Computed values

- amorphous In-Ga oxide (In:Ga = 2:1), In atom (with a share of the trapped electrons; neighbours O at 2.07, 2.17, 2.21 and 2.59 Å; nearest metal In at 2.76 Å; 4.67 Å from the defect) at interstitial H (charge -1; as a hydroxyl; nearest metals Ga at 2.5 Å, In at 2.5 Å, In at 2.9 Å, In at 2.9 Å and Ga at 2.9 Å): LAK ΔSCF on r²SCAN geometries (remark: not checked against measurements; a learned potential made the glass; metals trap two of the electrons, and in HSE06 such forms are almost never as stable as charge +1; includes a lasting rearrangement of the glass; without the cell's charged background, about 0.2 eV higher per unit of positive charge) core-level In 3d binding-energy shift (relative to its element's mean in the defect-free film) -0.40 eV
- amorphous In-Ga-Zn oxide (In:Ga:Zn = 2:3:1), In atom (with a share of the trapped electrons; neighbours O at 2.12, 2.19, 2.24 and 2.45 Å; nearest metal Zn at 2.67 Å; 4.18 Å from the defect) at interstitial H (charge -1; as a hydroxyl; nearest metals Ga at 2.3 Å, In at 2.8 Å, In at 2.8 Å, In at 2.9 Å and Ga at 2.9 Å): r²SCAN ΔSCF (remark: not checked against measurements; a learned potential made the glass; metals trap two of the electrons, and in HSE06 such forms are almost never as stable as charge +1; includes a lasting rearrangement of the glass; without the cell's charged background, about 0.2 eV higher per unit of positive charge) core-level In 3d binding-energy shift (relative to its element's mean in the defect-free film) -0.01 eV
- amorphous In-Ga-Zn-O (In:Ga:Zn = 10:1:1), In atom (with a share of the trapped electrons; neighbours O at 2.15, 2.17 and 2.22 Å; nearest metal In at 2.98 Å; 1.74 Å from the defect) at an O vacancy holding one H (charge -1; as H on metal; the missing O was bonded to 4 In; nearest metals In at 1.7 Å, In at 1.9 Å, In at 2.6 Å, In at 2.6 Å and In at 4.0 Å): r²SCAN ΔSCF (remark: not checked against measurements; a learned potential made the glass; it may ionize in a larger cell; metals trap two of the electrons, and in HSE06 such forms are almost never as stable as charge +1; without the cell's charged background, about 0.2 eV higher per unit of positive charge) core-level In 3d binding-energy shift (relative to its element's mean in the defect-free film) -0.10 eV
- amorphous In-Zn mixed oxide with a molar In-to-Zn ratio of 2:1, In atom (with a share of the trapped electrons; neighbours O at 2.11, 2.22, 2.35 and 2.47 Å; nearest metal In at 2.85 Å; 1.99 Å from the defect) at an O vacancy holding one H (charge -1; as H on metal; the missing O was bonded to 3 In; nearest metals In at 1.9 Å, In at 2.0 Å, In at 2.7 Å, Zn at 3.0 Å and Zn at 3.1 Å): HSE06 ΔSCF on r²SCAN geometries (remark: not checked against measurements; a learned potential made the glass; it may ionize in a larger cell; metals trap two of the electrons, and in HSE06 such forms are almost never as stable as charge +1; without the cell's charged background, about 0.2 eV higher per unit of positive charge) core-level In 3d binding-energy shift (relative to its element's mean in the defect-free film) -0.09 eV